V_Ga× in CoGa₄Al (space group I4/mcm, #140) (calculated in a cell of 24 atoms) was studied in HSE06, where its density of states within about 0.4 eV of the Fermi energy equals 0.296 states/eV per atom.

Within r2SCAN+rVV10, RhIn5 (space group I4/mcm) is found to have a density of states within about 0.4 eV of the Fermi energy of 0.392 states/eV per atom.

Within HSE06, CaPd₄Ge₂ (space group P4₂/mnm, #136) is found to have a density of states within about 0.4 eV of the Fermi energy of 0.374 states/eV per atom.

Sc3ZrSn2 (space group P-4m2) was studied in vdW-DF2, where its density of states within about 0.4 eV of the Fermi energy equals 0.885 states/eV per atom.

Within optB88-vdW, In_Ru× (next to 4 In, 6 Ru and 4 Zr) in Zr₂Ru₃In (space group P4/mmm, #123) (calculated in a cell of 24 atoms) is found to have a density of states within about 0.4 eV of the Fermi energy of 0.376 states/eV per atom.

Within HISS, Hᵢ× in La₃AlO (space group Pm3̄m, #221) (calculated in a cell of 40 atoms) is found to have a density of states within about 0.4 eV of the Fermi energy of 0.470 states/eV per atom.

Within PBEsol, P_Ti× in Ti₄P₃ (space group I4̄3d, #220) (calculated in a cell of 28 atoms) is found to have a density of states within about 0.4 eV of the Fermi energy of 0.602 states/eV per atom.

PdNi₅PtGe₄ (space group P3m1, #156) was studied in r²SCAN, where its density of states within about 0.4 eV of the Fermi energy equals 0.526 states/eV per atom.

V_Mg× (site 4 of 4) in Sr₂Mg₅In₃ (space group P4̄m2, #115) (calculated in a cell of 30 atoms) was studied in HSE12s, where its density of states within about 0.4 eV of the Fermi energy equals 0.439 states/eV per atom.

Within GAM, Ag_Cu in RuNi₂Cu (space group Cm, #8) (1/9 substitution) is found to have a density of states within about 0.4 eV of the Fermi energy of 1.300 states/eV per atom, a spin polarisation in the vicinity of the Fermi level of -33.23 % and a largest atomic spin magnetic moment of 0.735 μ_B.

Ir_Co in CoAlSi (space group F4̄3m, #216) (1/8 substitution) was studied in HSE06, where its density of states within about 0.4 eV of the Fermi energy equals 0.463 states/eV per atom.

Within r2SCAN+SOC, Ge substituting for Si (site 4 of 4) in Nb4IrPd3Si4 (space group Pm) (1 in 8) is found to have a density of states within about 0.4 eV of the Fermi energy of 0.500 states/eV per atom.

SrZn₄Si₃ (space group P4/mmm, #123) was studied in BEEF-vdW, where its density of states within about 0.4 eV of the Fermi energy equals 0.217 states/eV per atom.

Bi_Si in La₄Si₂Sb (space group I4̄2d, #122) (1/8 substitution) was studied in LDA, where its density of states within about 0.4 eV of the Fermi energy equals 0.784 states/eV per atom.

Within r²SCAN, V_Ag× (site 3 of 7) in ordered Ag₇Sn₀.₅Ge₀.₅ (space group Amm2, #38) (calculated in a cell of 32 atoms) is found to have a density of states within about 0.4 eV of the Fermi energy of 0.278 states/eV per atom.

Mg_Ti in Ti₃AuC (space group Pm3̄m, #221) (1/21 substitution) was studied in PBEsol, where its density of states within about 0.4 eV of the Fermi energy equals 0.660 states/eV per atom.

Ni_Co in Co₂ZnGe (space group P4/mmm, #123) (1/16 substitution) was studied in BEEF-vdW (remark: doubtful: the cells may be in different spin or electronic states, so their differences needn't come from the stated change), where its density of states within about 0.4 eV of the Fermi energy equals 0.597 states/eV per atom.

Within r2SCAN+rVV10, Al_Cd (site 1 of 2) in Cd₄SnSe₅ (space group C2/m, #12) (1/12 substitution) is found to have a density of states within about 0.4 eV of the Fermi energy of 0.080 states/eV per atom.

Within HISS, V₅Se₄ (space group I4/m, #87) (remark: doubtful: a missing or small moment may come from starting with too little spin, or none) is found to have a density of states within about 0.4 eV of the Fermi energy of 0.357 states/eV per atom.

Within HSE12s, Al substituting for Ge in Sc4Ge2O (space group I4/mmm) (1 in 10) (remark: doubtful: the cells may differ in a second way, such as a distortion that only some of them made, so their differences needn't come from the stated change) is found to have a density of states within about 0.4 eV of the Fermi energy of 0.629 states/eV per atom.

Sr2Pt4AlSi3 (space group P-4m2) was studied in r2SCAN+SOC, where its density of states within about 0.4 eV of the Fermi energy equals 0.497 states/eV per atom.

Within BEEF-vdW, FeCo3Ga4 (space group P4/mmm) is found to have a density of states within about 0.4 eV of the Fermi energy of 0.631 states/eV per atom, a spin polarisation in the vicinity of the Fermi level of -20.99 % and a largest atomic spin magnetic moment of 2.134 μ_B.

O_N in HfTiN (space group P3m1, #156) (1/9 substitution) was studied in HSEsol, where its density of states within about 0.4 eV of the Fermi energy equals 0.508 states/eV per atom.

Ti_Te× (site 2 of 7) in Zr₃TiSeTe₇ (space group P3m1, #156) (calculated in a cell of 36 atoms) was studied in GAM, where its density of states within about 0.4 eV of the Fermi energy equals 0.649 states/eV per atom.